Simulation summary

Compound & Space group & Functional & ΔE$_{mix}$ vs. C2/c Nb$_{2}$O$_{5}$ and C2/c Ta$_{2}$O$_{5}$ [meV per atom] \\
\hline
NbTa$_{3}$O$_{10}$ & P1 & MACE-MPA-0 (machine-learned potential) & 0.314 \\